Calculated properties

r2SCAN+rVV10 gives C₁₀H₁₀AuCl₅N₂ (space group Ibam) a m_e* (DOS) of 3.2 m0, an effective density of states for electrons at T = 300 K of 1.4e+20 per cm³, a spacing of the two lowest CBs of 0.29 eV, a m_h of 4.0 m0, a DOS effective mass m*_DOS (holes) of 10 m0 and an effective density of states at the valence band edge at 300 K of 8.5e+20 per cm³.
r²SCAN predicts that Ca₁₂Be₁₇O₂₉ (space group F4̄3m) has a m_e* (DOS) of 0.86 m0, an effective density of states for electrons at T = 300 K of 2e+19 per cm³, a spacing of the two lowest CBs of 1.71 eV, a m_h of 1.2 m0, a DOS effective mass m*_DOS (holes) of 1.2 m0 and an effective density of states at the valence band edge at 300 K of 3.2e+19 per cm³.
r2SCAN+U gives Cs₃VOF₅ (space group I4mm) a m_e* (DOS) of 5.1 m0, an effective density of states for electrons at T = 300 K of 2.9e+20 per cm³, an energy offset of the next same-spin conduction band of 0.00 eV, an energy separation to the opposite-spin conduction band minimum of 0.75 eV, a DOS effective mass m*_DOS (holes) of 20 m0 and an effective density of states at the valence band edge at 300 K of 2.2e+21 per cm³.
r2SCAN+rVV10 gives C₁₆H₁₈Cl₂N₂Pd (space group P1̄) a m_e* (DOS) of 8.5 m0, an effective density of states for electrons at T = 300 K of 6.2e+20 per cm³, a spacing of the two lowest CBs of 0.05 eV, a m_h of 22 m0, a DOS effective mass m*_DOS (holes) of 13 m0 and an effective density of states at the valence band edge at 300 K of 1.2e+21 per cm³.
r2SCAN+rVV10 predicts that Tl2AuBr4 (space group P4/mmm) has a m_e* (DOS) of 8.0 m0, an effective density of states for electrons at T = 300 K of 5.7e+20 per cm³, an energy offset of the next same-spin conduction band of 1.93 eV, a m_h of 2.2 m0, a DOS effective mass m*_DOS (holes) of 6.7 m0 and an effective density of states at the valence band edge at 300 K of 4.4e+20 per cm³.
r2SCAN+rVV10 predicts that C₁₁H₁₁N₉O₃ (space group P1̄) has a m_e* (DOS) of 5.7 m0, an effective density of states for electrons at T = 300 K of 3.4e+20 per cm³, a spacing of the two lowest CBs of 0.13 eV, a m_h of 7.6 m0, a DOS effective mass m*_DOS (holes) of 6.8 m0 and an effective density of states at the valence band edge at 300 K of 4.5e+20 per cm³.
r²SCAN gives Li₂LaPuF₈ (space group I4̄) a m_e* (DOS) of 34 m0, an effective density of states for electrons at T = 300 K of 4.9e+21 per cm³, an energy offset of the next same-spin conduction band of 0.13 eV, an energy separation to the opposite-spin conduction band minimum of 1.57 eV, a DOS effective mass m*_DOS (holes) of 35 m0 and an effective density of states at the valence band edge at 300 K of 5.1e+21 per cm³.
r2SCAN+rVV10 gives Cs2Ba2US6 (space group C2/m) a m_e* (DOS) of 29 m0, an effective density of states for electrons at T = 300 K of 4e+21 per cm³, a spacing of the two lowest CBs of 0.32 eV, a m_h of 2.1 m0, a DOS effective mass m*_DOS (holes) of 4.1 m0 and an effective density of states at the valence band edge at 300 K of 2.1e+20 per cm³.
r²SCAN predicts that AgMgScF₆ (space group P3̄1c) has a m_e* (DOS) of 0.66 m0, an effective density of states for electrons at T = 300 K of 1.3e+19 per cm³, a spacing of the two lowest CBs of 0.95 eV, a m_h of 10 m0, a DOS effective mass m*_DOS (holes) of 21 m0 and an effective density of states at the valence band edge at 300 K of 2.4e+21 per cm³.
r2SCAN+U predicts that CoTi(PO₄)₂ (space group P1̄) has a m_e* (DOS) of 14 m0, an effective density of states for electrons at T = 300 K of 1.3e+21 per cm³, an energy offset of the next same-spin conduction band of 0.00 eV, a DOS effective mass m*_DOS (holes) of 20 m0, an effective density of states at the valence band edge at 300 K of 2.3e+21 per cm³ and an energy separation to the next valence band of the same spin of 0.00 eV.
r²SCAN gives BaNiS₂ (space group Cmcm) a m_e* (DOS) of 0.70 m0, an effective density of states for electrons at T = 300 K of 1.5e+19 per cm³, a spacing of the two lowest CBs of 1.29 eV, a m_h of 2.9 m0, a DOS effective mass m*_DOS (holes) of 4.9 m0 and an effective density of states at the valence band edge at 300 K of 2.7e+20 per cm³.
r2SCAN+rVV10 predicts that KBeGaBr4 (space group P21/m) has a m_e* (DOS) of 1.9 m0, an effective density of states for electrons at T = 300 K of 6.7e+19 per cm³, a spacing of the two lowest CBs of 0.08 eV, a m_h of 2.0 m0, a DOS effective mass m*_DOS (holes) of 2.8 m0 and an effective density of states at the valence band edge at 300 K of 1.2e+20 per cm³.
r2SCAN+U+rVV10 predicts that Cs2WSCl5 (space group I4mm) has a m_e* (DOS) of 4.9 m0, an effective density of states for electrons at T = 300 K of 2.8e+20 per cm³, an energy offset of the next same-spin conduction band of 0.04 eV, a m_h of 12 m0, a DOS effective mass m*_DOS (holes) of 7.1 m0 and an effective density of states at the valence band edge at 300 K of 4.7e+20 per cm³.
r2SCAN+rVV10 predicts that C₁₂H₉CoO₄ (space group C2/c) has a m_e* (DOS) of 4.5 m0, an effective density of states for electrons at T = 300 K of 2.4e+20 per cm³, a spacing of the two lowest CBs of 0.00 eV, a m_h of 9.5 m0, a DOS effective mass m*_DOS (holes) of 5.9 m0 and an effective density of states at the valence band edge at 300 K of 3.6e+20 per cm³.
r2SCAN+rVV10 predicts that Li₂LaPuSe₄ (space group P2/m) has a m_e* (DOS) of 16 m0, an effective density of states for electrons at T = 300 K of 1.6e+21 per cm³, an energy offset of the next same-spin conduction band of 0.00 eV, a m_h of 14 m0, a DOS effective mass m*_DOS (holes) of 10 m0 and an effective density of states at the valence band edge at 300 K of 7.9e+20 per cm³.
r2SCAN+U gives Co₂O₃ (space group R3̄) a m_e* (DOS) of 3.5 m0, an effective density of states for electrons at T = 300 K of 1.6e+20 per cm³, a spacing of the two lowest CBs of 0.00 eV, a m_h of 5.5 m0, a DOS effective mass m*_DOS (holes) of 20 m0 and an effective density of states at the valence band edge at 300 K of 2.2e+21 per cm³.
r2SCAN+rVV10 predicts that Rb₂ThBr₄F₂ (space group C2/m) has a m_e* (DOS) of 2.8 m0, an effective density of states for electrons at T = 300 K of 1.1e+20 per cm³, a spacing of the two lowest CBs of 0.09 eV, a m_h of 1.6 m0, a DOS effective mass m*_DOS (holes) of 2.6 m0 and an effective density of states at the valence band edge at 300 K of 1e+20 per cm³.
r²SCAN gives NaTl(BH4)2 (space group R-3m) a m_e* (DOS) of 1.7 m0, an effective density of states for electrons at T = 300 K of 5.4e+19 per cm³, a spacing of the two lowest CBs of 1.18 eV, a m_h of 0.91 m0, a DOS effective mass m*_DOS (holes) of 0.89 m0 and an effective density of states at the valence band edge at 300 K of 2.1e+19 per cm³.
r²SCAN predicts that tetrabasic lead sulfate (Pb₅O₄(SO₄)) has a m_e* (DOS) of 0.73 m0, an effective density of states for electrons at T = 300 K of 1.6e+19 per cm³, a spacing of the two lowest CBs of 0.09 eV, a m_h of 3.1 m0, a DOS effective mass m*_DOS (holes) of 4.2 m0 and an effective density of states at the valence band edge at 300 K of 2.1e+20 per cm³.
r²SCAN gives FrKSnO3 (space group C2/c) a m_e* (DOS) of 0.38 m0, an effective density of states for electrons at T = 300 K of 5.8e+18 per cm³, a spacing of the two lowest CBs of 2.67 eV, a m_h of 2.1 m0, a DOS effective mass m*_DOS (holes) of 7.1 m0 and an effective density of states at the valence band edge at 300 K of 4.7e+20 per cm³.
r²SCAN predicts that Bi2PaMoO8 (space group Cmmm) has a m_e* (DOS) of 0.77 m0, an effective density of states for electrons at T = 300 K of 1.7e+19 per cm³, an energy offset of the next same-spin conduction band of 0.28 eV, a m_h of 1.7 m0, a DOS effective mass m*_DOS (holes) of 3.8 m0 and an effective density of states at the valence band edge at 300 K of 1.8e+20 per cm³.
r²SCAN gives K₂CuP₂O₇ (space group P4̄2₁m) a m_e* (DOS) of 25 m0, an effective density of states for electrons at T = 300 K of 3.1e+21 per cm³, an energy offset of the next same-spin conduction band of 3.11 eV, a m_h of 3.6 m0, a DOS effective mass m*_DOS (holes) of 7.1 m0 and an effective density of states at the valence band edge at 300 K of 4.8e+20 per cm³.
r²SCAN predicts that InNbO₃ (space group R3̄) has a m_e* (DOS) of 6.2 m0, an effective density of states for electrons at T = 300 K of 3.9e+20 per cm³, a spacing of the two lowest CBs of 0.08 eV, a m_h of 0.58 m0, a DOS effective mass m*_DOS (holes) of 0.58 m0 and an effective density of states at the valence band edge at 300 K of 1.1e+19 per cm³.
r2SCAN+rVV10 predicts that CIF₃ (space group Cmce) has a m_e* (DOS) of 7.5 m0, an effective density of states for electrons at T = 300 K of 5.2e+20 per cm³, a spacing of the two lowest CBs of 0.00 eV, a m_h of 2.1 m0, a DOS effective mass m*_DOS (holes) of 3.4 m0 and an effective density of states at the valence band edge at 300 K of 1.6e+20 per cm³.